Calculated properties

According to PET-OMat-S (machine-learned potential), NiPtCd4Li2 [R-3m] has a volume of 17 Å³/atom.

According to PET-OMat-S (machine-learned potential), an ultrathin sheet of BiSbSe2Te (in-plane εxx = εyy = -1%) has a lowest optical phonon at the zone centre (negative if imaginary) of 43.24 cm⁻¹.

At the r²SCAN level, Ag6AsPO8 [P23] shows a volume of 14 Å³/atom.

In experiments on InSbSe3 (α, orthorhombic) at ambient pressure, the density is 6.07 g/cm³. According to GGA-PBEsol, InSbSe3 [R3m] (at p = 8 GPa) has a lattice constant a of 3.921 Å, a lattice constant c of 24.65 Å, a density of 7.188 g/cm³, a mean distance to the nearest neighbour of 2.712 Å, a shortest distance from Se to its first shell of neighbours of 2.684 Å and a longest distance from Se to its first shell of neighbours of 2.864 Å.

At the GGA-PBEsol level, ordered Hf0.25Ti0.75O2 [Immm] (biaxial ε∥ = +1.5%, (001) plane) shows a lowest optical phonon at the zone centre (negative if imaginary) of -140.9 cm⁻¹, a mean electronic relative permittivity of 7.137 and a long-wavelength refractive index (mean over directions) of 2.672.

At the rev-vdW-DF2 level, HfPtS2Se2 [P3m1] shows a volume of 22 Å³/atom.

According to MACE-MPA-0 (machine-learned potential), Co4Fe4CN [P4/mmm] has a shear modulus (Hill average) of 100.0 GPa, a Young's modulus (Hill average) of 258.4 GPa, an elastic constant C11 of 370.6 GPa, an elastic constant C12 of 135.7 GPa, an elastic constant C13 of 130.4 GPa and an elastic constant C33 of 329.4 GPa.

At the WC level, ordered Ta0.5Nb0.5C [P4/mmm] (uniaxial [110] strain of +1.5%) shows a lowest optical phonon at the zone centre (negative if imaginary) of 172.8 cm⁻¹.

According to PBE+D3(BJ), AlGa2LuO6 [Cm] has a volume of 12 Å³/atom.

According to GGA-PBEsol, GeSi5N8 [I-4] (+1.5% biaxial strain in the (100) plane) has a volume of 10 Å³/atom.

At the r²SCAN level, Ta2LiRbO6 [R32] shows a formation energy of -2.8 eV/atom.

At the GGA-PBEsol level, NiPt8Fe7 [Cmmm] (at p = 16 GPa) shows a longest distance from Pt to its first shell of neighbours of 2.642 Å and a change in volume of -5.735 %.